First-principles data

We ran DFT-r2SCAN on NaNCO (R3m) (at 4 GPa) and found that its computed smallest direct gap is 5.326 eV.

We ran DFT-PBEsol on PtAlCu2 (I-4m2) (remark: without LO-TO splitting) and found that its maximum zone-center phonon frequency (no LO-TO splitting) is 290 cm-1.